At the PBEsol on r2SCAN+rVV10 geometries level, a Wulff-shaped particle of θ (C2/m) Al2O3 (with water at a chemical potential of -1.5 eV from a free molecule's energy at 0 K, from bulk and surface energies alone) (remark: the same calculation in r2SCAN+rVV10 missed its lab check) shows an equivalent sphere diameter below which it is more stable than the α (corundum, R-3c) phase (at that phase's density) of 3.4 nm.